First-principles data

PBEsol predicts that a (100) film of W4Mo (about 13 Å thick ({211} on the underlying cubic axes), with Ru for the outermost W) has a density of states within about 0.2 eV of the Fermi energy of 0.918 states/eV per atom.
LDA gives a freestanding sheet of TaMoSe4 in Cm, No. 8 (layer number N = 1) a density of states within about 0.2 eV of the Fermi energy of 0.602 states/eV per atom.
r²SCAN+rVV10 predicts that a sheet of TaZrS4 in P2/m (2 layers) has a density of states within about 0.2 eV of the Fermi energy of 0.357 states/eV per atom.
vdW-DF-C09 gives a (10-10) thin film of BaMg2 (≈11 Å thick, Mg → In substitution at the outermost Mg sites) a density of states within about 0.2 eV of the Fermi energy of 0.845 states/eV per atom.
PBEsol predicts that a (11-20) thin film of CoPt (≈8-Å-thick layer, film plane {110} in the underlying cubic frame) has a density of states within about 0.2 eV of the Fermi energy of 1.298 states/eV per atom, a spin polarisation of the electronic states near the Fermi level of -75.19 % and a highest spin magnetic moment among all atomic sites of 2.038 μB.
LDA predicts that B31 RhGe has a density of states within about 0.2 eV of the Fermi energy of 0.486 states/eV per atom.
PW91 gives a (11-20) thin film of TiS (≈11 Å thick, S → Te substitution at the outermost S sites) a density of states within about 0.2 eV of the Fermi energy of 0.731 states/eV per atom, a spin polarisation of the electronic states near the Fermi level of 6.88 % and a highest spin magnetic moment among all atomic sites of 0.552 μB.
PBE predicts that a (111) thin film of LaBi3 (≈9 Å thick, Bi → In substitution at the outermost Bi sites) (remark: doubtful) has a density of states within about 0.2 eV of the Fermi energy of 0.696 states/eV per atom.
LDA gives the (110) surface of CoCu3 in P4/mmm (3.5 Å film) a density of states within about 0.2 eV of the Fermi energy of 0.679 states/eV per atom, a spin polarisation of the electronic states near the Fermi level of -43.62 % and a highest spin magnetic moment among all atomic sites of 1.863 μB.
r²SCAN predicts that a (010)-oriented Y2Mn2AlSb surface in Amm2, No. 38 (slab thickness = 7.9 Å) has a density of states within about 0.2 eV of the Fermi energy of 0.671 states/eV per atom, a spin polarisation of the electronic states near the Fermi level of -34.78 % and a highest spin magnetic moment among all atomic sites of 3.684 μB.
r²SCAN+rVV10 predicts that a (111)-oriented fluorite-type CoSi2 surface in Fm-3m, No. 225 (slab thickness = 9.2 Å) has a density of states within about 0.2 eV of the Fermi energy of 0.683 states/eV per atom.
revPBE predicts that ZrWTe8 in P422, No. 89 has a density of states within about 0.2 eV of the Fermi energy of 0.272 states/eV per atom.